Simulation summary

Compound & System & Method & Remark & Result \\
\hline
pristine NiSi(010) in the Pnma setting with b as the smallest lattice parameter & F atom (bonded to Ta; F-Ta 1.84 Å) of intact adsorbed TaF5, 0.89 nm⁻² coverage & RPBE ΔSCF on r2SCAN+rVV10 geometries & its lab check passed, but had no case like this; the thin slab distorts; the surface is metastable, as it has a lower form; partly dissociated, with a bond stretched by over 18%; at best metastable, as a reacted form is lower & F 1s core-level binding energy (CLBE, Fermi-level reference, aligned to one measured peak) 685.62 eV \\
amorphous Si2N2O with 1.7 NH2, 3.4 OH and 3.4 NH per nm² & F atom (bonded to Hf; accepting an H bond from O; one of 2 alike) of intact adsorbed HfF4, coverage 0.85 per nm² & PBEsol ΔSCF on r2SCAN+rVV10 geometries & its lab check passed, but had no case like this; one small patch, and a learned potential made the glass; the surface is metastable, as it has a lower form & binding energy E$_{b}$ of the fluorine 1s level with respect to the vacuum level of the surface without adsorbates (calibrated to one measured line) 689.80 eV \\
clean (11$\bar{2}$0) surface of the 4H polytype of SiC & F atom (bonded to Si of the surface) of reacted HF (split into F (on Si) and H (on C)), 0.93 nm⁻² coverage & r2SCAN ΔSCF on r2SCAN+rVV10 geometries & other products may be lower & binding energy E$_{b}$ of the fluorine 1s level with respect to the vacuum level of the surface without adsorbates (calibrated to one measured line) 690.61 eV \\
bare GaN(10-10) & F atom (in F3S; bonded to S; F-S 1.56 Å; one of 2 alike) of reacted SF6 (split into F3S (on N), F (on N) and 2 × F (on Ga)), coverage 1.01 per nm² & PBEsol ΔSCF on r2SCAN+rVV10 geometries & its lab check passed, but had no case like this; other products may be lower; less sure, as electrons probably drifted into a level that the hole pulls down & binding energy E$_{b}$ of the fluorine 1s level with respect to the vacuum level of the surface without adsorbates (calibrated to one measured line) 692.09 eV \\
clean Rh(111) & F atom (bonded to 3 Rh of the surface) of the adsorbed product of the step WF6 → WF5* + F*, 1.01 nm⁻² coverage & r2SCAN ΔSCF on r2SCAN+rVV10 geometries & its lab check passed, but had no case like this; the product may have lower forms & F 1s core-level binding energy (CLBE, Fermi-level reference, aligned to one measured peak) 682.61 eV \\
p(2×2) asymmetric-dimer phase of clean Si$_{0.5}$Ge$_{0.5}$(100) & F atom (in BF2; bonded to B; one of 2 alike) of reacted BF3 (split into BF2 (on Ge) and F (on Si)), 0.82 nm⁻² coverage & PBEsol ΔSCF on r2SCAN+rVV10 geometries & its lab check passed, but had no case like this; one random arrangement of the alloy; other products may be lower & binding energy E$_{b}$ of the fluorine 1s level with respect to the vacuum level of the surface without adsorbates (calibrated to one measured line) 692.00 eV \\
clean Co(0001) & F atom (bonded to Hf; one of 2 alike) of intact adsorbed HfF4, 1.19 nm⁻² coverage & r2SCAN ΔSCF on r2SCAN+rVV10 geometries & its lab check passed, but had no case like this & F 1s core-level binding energy (CLBE, Fermi-level reference, aligned to one measured peak) 684.50 eV \\
OH/H-terminated Ge(100)-(2×1) (one of each per dimer, all OH on the same side of the dimer row) & F atom (bonded to Ge of the surface) of reacted XeF2 (split into Xe (with no bond to the surface) and 2 × F (on Ge)), 0.78 nm⁻² coverage & HSE06 ΔSCF on r2SCAN+rVV10 geometries & its lab check passed, but had no case like this; other products may be lower & binding energy E$_{b}$ of the fluorine 1s level with respect to the vacuum level of the surface without adsorbates (calibrated to one measured line) 689.27 eV \\
Si(110) with an overlayer of SiO$_{2}$ & added F atom (bonded to 1 Si at 1.57 Å; 4.8 Å into the amorphous SiO2 from the interface) at a Si dangling bond (backed by three O) with added F (charge 0; 4.6 Å into the amorphous SiO2 from the interface) in a stack & r2SCAN ΔSCF on HSE06 geometries & atoms' shifts narrowly missed their lab check; one small model of the interface & F 1s peak position in binding energy (zero at the Si VBM, one-point experimental calibration) 686.44 eV \\
anatase TiO$_{2}$(001) hydroxylated to 4.7 terminal OH groups/nm² & F atom (bonded to Ti of the surface; one of 2 alike) of reacted XeF2 (split into Xe (with no bond to the surface) and 2 × F (on Ti)), 0.78 nm⁻² coverage & PBEsol ΔSCF on r2SCAN+rVV10 geometries & its lab check passed, but had no case like this; the real surface's full reconstruction is left out; other products may be lower & binding energy E$_{b}$ of the fluorine 1s level with respect to the vacuum level of the surface without adsorbates (calibrated to one measured line) 689.38 eV \\
fluorinated m-HfO$_{2}$($\bar{1}$11) slab with 18.3 F atoms per nm² of surface & surface F atom (bonded to Hf; 0.5 Å below the adsorbate-free surface's top heavy atom) beside intact adsorbed H2O, 0.76 nm⁻² coverage & HSE06 ΔSCF on r2SCAN+rVV10 geometries & its lab check passed, but had no case like this; the surface is metastable, as it has a lower form; a bond of the surface opens & binding energy E$_{b}$ of the fluorine 1s level with respect to the vacuum level of the surface without adsorbates (calibrated to one measured line) 691.19 eV \\
bare α-Al2O3(0001) & F atom (bonded to Al of the surface; F-surface Al 1.64 Å) of the adsorbed product of the step WF5* → WF4* + F* (earlier: WF6 dissociates at its bond to F), coverage 0.73 per nm² & PBEsol ΔSCF on r2SCAN+rVV10 geometries & its lab check passed, but had no case like this; the product may have lower forms & binding energy E$_{b}$ of the fluorine 1s level with respect to the vacuum level of the surface without adsorbates (calibrated to one measured line) 689.52 eV \\